Compound & Symmetry & Functional & Remark & ΔE$_f$ [eV per atom] \\
\hline
Ag1 Sn1 Y1 & F$\bar{4}$3m, No. 216 & HSE06 & - & -0.64 \\
Ag1 Co1 Ir1 & I4mm, No. 107 & HSE06 & - & 0.17 \\
P1 Sc1 Y2 & R$\bar{3}$m, No. 166 & optB88-vdW & - & -0.66 \\
In1 O7 Ti2 Tl1 & C2, No. 5 & N12 & doubtful: it includes the strain energy of another functional's geometry & -2.12 \\